Q: What does r²SCAN+rVV10 give for the band of the rock of NH2 bonded to Si (2 modes per cell) at the reacting site after the step N-H* + HfCl4 → N-HfCl3* + HCl on Si(100)-(2×1), with one NH2 and one H on each dimer, and every NH2 on the same side of the row (1.2 nm² cell) (remark: not checked against measurements; this method's intensities are noisy on Si and Ge, and weak ones by twofold or more; the product may have lower forms)?
A: The surface-normal component of the infrared intensity per cell is 6.2 km/mol.

Task: estimate the DFT (PBEsol) result for the band of the rock of CH3 bonded to N (the 3rd highest in wavenumber of 4 such; 4 modes per cell) at the reacting site after the step N-H* + HfCp(NMe2)3 → N-Hf(C5H5)(NMe2)2* + HNMe2 on (0001)-oriented β-Si$_3$N$_4$ with 6.0 NH$_2$ and 6.0 NH surface species per nm² (1.5 nm² surface cell) (remark: not checked against measurements; the product may have lower forms; rough, from few k-points).
Answer: infrared band strength per cell, summed over the two in-plane axes 7.4 km/mol